{"formula": "Se-site F in free-standing 1T-PtSe₂ single layer", "xc": "r2SCAN+rVV10", "remark": "not checked against measurements", "defect formation energy in the neutral charge state, with chemical potentials set by F₂ gas and solid Se [eV]": -0.81}
{"formula": "Sn substituting for Mo in free-standing monolayer 2H-MoSe₂", "xc": "rev-vdW-DF2", "remark": "not checked against measurements", "formation energy when neutral (from α-Sn and bcc Mo) [eV]": 4.35}
{"formula": "S-site H in free-standing 1T-HfS₂ single layer", "xc": "HSE06", "remark": "depends on the cell's size; not checked against measurements", "neutral-defect formation energy versus H₂(g) and α-S [eV]": 2.87}
{"formula": "Cu on Se's site in free-standing monolayer 2H-WSe2", "xc": "HSE06", "remark": "not checked against measurements", "formation energy when neutral (from fcc Cu and solid Se) [eV]": 3.51}
{"formula": "Fe on S's site in free-standing monolayer 2H-MoS2", "xc": "rev-vdW-DF2", "remark": "a lower bound, as the guest's own compounds aren't counted; not checked against measurements", "formation energy in charge state 0, Mo-rich conditions, with Fe in equilibrium with bcc Fe [eV]": 2.93, "formation energy in charge state 0, S-rich conditions, with Fe in equilibrium with bcc Fe [eV]": 4.27}
{"formula": "Sn-site Si in free-standing 1T-SnS₂ single layer", "xc": "HSE06", "remark": "not checked against measurements", "formation energy when neutral (from diamond-structure Si and α-Sn) [eV]": -0.08}
{"formula": "Ti substituting for Mo in free-standing monolayer 2H-MoTe₂", "xc": "r2SCAN+rVV10", "remark": "a lower bound, as the guest's own compounds aren't counted; not checked against measurements", "formation enthalpy of the neutral defect, ΔH_f(q = 0), Mo-rich, Ti chemical potential set by hcp Ti [eV]": -0.64, "formation enthalpy of the neutral defect, ΔH_f(q = 0), Te-rich, Ti chemical potential set by hcp Ti [eV]": -1.30}
{"formula": "a vacancy of W in free-standing monolayer WS2 (2H) under 2% biaxial tension", "xc": "rev-vdW-DF2", "remark": "depends on the cell's size; not checked against measurements", "neutral defect formation energy referenced to bcc W [eV]": 6.20, "defect formation energy in the neutral charge state, W-rich limit [eV]": 6.20, "defect formation energy in the neutral charge state, S-rich limit [eV]": 3.75}
{"formula": "S-site Cl in free-standing 1T-PtS₂ single layer", "xc": "r2SCAN+rVV10", "remark": "a lower bound, as the guest's own compounds aren't counted; not checked against measurements", "E_form of the neutral defect, Pt-rich, Cl reference: Cl₂ gas [eV]": -0.13, "E_form of the neutral defect, S-rich, Cl reference: Cl₂ gas [eV]": 0.42}
{"formula": "Ga replacing one Ge atom in isolated 1L puckered GeSe", "xc": "rev-vdW-DF2", "remark": "not checked against measurements", "formation energy when neutral (from solid Ga and diamond-structure Ge) [eV]": 0.10}
{"formula": "free-standing GaTe monolayer with an Au adatom", "xc": "r2SCAN+rVV10", "remark": "the same atoms are lower as another defect; not checked against measurements", "defect formation energy in the neutral charge state, with the Au chemical potential set by fcc Au [eV]": 2.28}
{"formula": "an adatom of Au on free-standing monolayer h-BN", "xc": "r2SCAN+rVV10", "remark": "not checked against measurements", "defect formation energy in the neutral charge state, with the Au chemical potential set by fcc Au [eV]": 3.27}
{"formula": "C replacing one S atom in an isolated Janus WSSe monolayer of 2H type", "xc": "r2SCAN+rVV10", "remark": "not checked against measurements", "formation energy when neutral (from graphite and α-S) [eV]": 3.77}
{"formula": "Se-substitutional Ni in freestanding ML InSe", "xc": "rev-vdW-DF2", "remark": "the same atoms are lower as another defect; a lower bound, as the guest's own compounds aren't counted; not checked against measurements", "formation energy in charge state 0, In-rich conditions, with Ni in equilibrium with fcc Ni [eV]": 2.25, "formation energy in charge state 0, Se-rich conditions, with Ni in equilibrium with fcc Ni [eV]": 3.14}
{"formula": "free-standing GaS monolayer with an Cl adatom", "xc": "rev-vdW-DF2", "remark": "not checked against measurements", "neutral defect formation energy referenced to Cl₂ gas [eV]": 0.15}
{"formula": "Hf-site Sn in free-standing 1T-HfSe₂ single layer", "xc": "rev-vdW-DF2", "remark": "not checked against measurements", "formation energy when neutral (from α-Sn and hcp Hf) [eV]": 3.49}